Calculated properties

hydroxylated α-cristobalite SiO2(101) (single silanols, 4.9 OH/nm²), band of the symmetric C-H stretch of CH3 bonded to N (6 modes per cell) at the reacting site after the step O-H* + HfCp(NMe2)3 → O-Hf(NMe2)3* + CpH, 1.6 nm² cell by PBEsol (remark: not checked against measurements; the product may have lower forms) => infrared intensity per cell for polarization perpendicular to the surface 120 km/mol